Calculated properties

According to PBEsol, the band of the antisymmetric N-H stretch of NH2 bonded to N and Ru (one mode per cell) at the reacting site after the step O-Ru(EtCp)* + N2H4 → O-Ru(NHNH2)* + EtCpH (earlier: Ru(EtCp)(dmpd) binds at O-H and loses dmpd as Hdmpd; dmpd = 2,4-dimethylpentadienyl) on OH-terminated α-cristobalite SiO2(101) with 4.9 single Si-OH groups per nm² (cell covering 1.6 square nanometres) (remark: not checked against measurements; the product may have lower forms) has an IIR per cell (E ⊥ surface) of 8.3 km/mol.